Calculated properties

| Formula | Case | Theory | Remark | Quadrupole coupling C_Q of ¹⁷O [MHz] | Field-gradient asymmetry η |
|---|---|---|---|---|---|
| amorphous InGaZnO4 quenched at 270 K/ps | O atom (bonded to 1 In, 1 Ga and 1 Zn; to 2 In, 1 Ga and 1 Zn without the defect; 3.84 Å from the defect) at an O vacancy holding two H (charge 0; as two H on metals; the missing O was bonded to 2 Ga and 1 Zn; nearest metals Zn at 1.8 Å, Ga at 2.0 Å, Ga at 2.2 Å, In at 3.6 Å and Zn at 3.7 Å) | r²SCAN | such values missed their lab check; a learned potential made the glass; includes a lasting rearrangement of the glass; the sign means little, as η is near 1 | -2.65 | 0.92 |